Compound	System	Theory	Remark	Electric quadrupole coupling constant C_Q of the O-17 nucleus [MHz]
amorphous InGaZnO4 of low density (4.75 g/cm³)	O atom (bonded to 2 Ga and 1 Zn; 3.11 Å from the defect) at interstitial H (charge +1; as a hydroxyl; nearest metals Ga at 2.4 Å, Zn at 2.5 Å, Zn at 2.7 Å, Zn at 2.7 Å and Zn at 3.2 Å)	HSE06 on r2SCAN geometries	such values missed their lab check; a learned potential made the glass	4.82